Simulation summary

According to rev-vdW-DF2, SiHMe3 adsorbed on bare θ-TaN(0001), ending in Ta (coverage 1.12 per nm², reacted: split into SiC3H9 (on Ta) and H (on Ta), 1 Si-H bond opened) (remark: the same calculation in r2SCAN+rVV10 missed its lab check; the surface is metastable, as it has a lower form; other products may be lower) has a reactive adsorption energy from the gas (negative if exothermic) of -2.87 eV.
At the rev-vdW-DF2 level, the ring-opening step cyclo[CCCCHCHCH]* -> CCHCHCHCC* on the Rh(100) surface (remark: this method missed its lab check) shows an activation barrier from the adsorbed reactant of 0.72 eV.
According to rev-vdW-DF2//r²SCAN+rVV10, the etch step (*Si)(*SiH)2SiI + I(g) → (*SiH)2SiI2 + *Si• (I• breaking the Si-Si back bond) on H-terminated Si(110) with one H per top-layer Si atom (cell area 1.25 nm²) (remark: r2SCAN+rVV10 missed its lab check on barriers; semilocal DFT tends to lower or remove radicals' barriers; without the halogen atom's spin-orbit coupling) has a transition-state energy (relative to the separated reactants) of 0.03 eV.
According to PBEsol, the band of the La-O stretch of O bonded to La and Mo (mixed with the antisymmetric La-O stretch of O bonded to three La and Mo; the lower in wavenumber of 2 such; 2 modes per cell) at the reacting site after the step MoO2Cl2 → MoO2Cl* + Cl* on bare hexagonal La2O3(0001) (simulation cell of 1.2 nm²) (remark: not checked against measurements; the product may have lower forms) has an infrared intensity (per cell, field normal to the surface) of 0.7 km/mol.
According to PBEsol on HSE06 geometries, a Ga dangling bond (backed by two As and one O) (charge +1; 0.9 Å into the GaAs from the interface; nearest its centre are Ga at 0.0 Å, O at 1.8 Å and As at 2.4 Å) in a stack of Al2O3/GaAs(001) stack (Ga-terminated substrate) (remark: atoms' shifts narrowly missed their lab check; one small model of the interface) has an initial-state Ga 2p binding-energy shift caused by the defect (one atom 3.6 Å from the defect's centre) of 0.34 eV, an initial-state O 1s binding-energy shift caused by the defect (one atom 3.7 Å from the defect's centre) of 0.24 eV, an initial-state O 1s binding-energy shift caused by the defect (one atom 3.8 Å from the defect's centre) of 0.23 eV, an initial-state Ga 2p binding-energy shift caused by the defect (one atom 3.9 Å from the defect's centre) of 0.30 eV, an initial-state O 1s binding-energy shift caused by the defect (one atom 3.9 Å from the defect's centre) of 0.30 eV and an initial-state As 3d binding-energy shift caused by the defect (mean over 2 atoms 4.0 Å from the defect's centre) of 0.26 eV.
According to ωB97M-V/SMD//B3LYP-D4, the rupture of the Si–N linkage of SiF3–NHSiH3 (a molecular model of silicon nitride) on reaction with the F⁻ ion in water (2 additional explicit water molecules, 1 M etchant, associative mechanism) (remark: this method missed its lab check) has a Gibbs energy of the fourth transition state relative to the separated reactants (Si-N breaks, 25 °C) of -51.2 kJ/mol and a Gibbs energy of the product complex relative to the separated reactants (25 °C) of -67.1 kJ/mol.
At the r²SCAN+rVV10 level, the band of the C-H stretch of CH3 bonded to N (mixed with the antisymmetric C-H stretch of CH3 bonded to N; the 2nd highest in wavenumber of 3 such; 5 modes per cell) at the reacting site after the step O-H* + Hf(NMe2)4 → O-Hf(NMe2)3* + HNMe2 on MgO(111) surface carrying 13.1 bridging OH groups per nm² (simulation cell of 0.9 nm²) (remark: the product may have lower forms) shows a mean length of the stretching bonds of 1.104 Å, a Cartesian force constant between the bond's two atoms (along the bond) of 26.7 eV/Å² and a share of the named motion in the band of 80 %.
According to ωB97M-V/C-PCM//B3LYP-D4, the Al(OH)2(H2O)-SbH2 + H2O2 reaction in water (Al–Sb bond oxidation, cluster model of AlSb) (with 3 more explicit water molecules and 1 mol dm⁻³ etchant, oxidation in more than one step, not the most favourable route found) (remark: this method missed its lab check; the metal has fewer neighbors than in many solids, so may react far more easily than its film; the metal may hold too few waters; ωB97M-V's barriers on metals are below measured ones) has a Gibbs energy barrier at 25 °C (largest rise from the reactants or any minimum reached first) of 51.4 kJ/mol.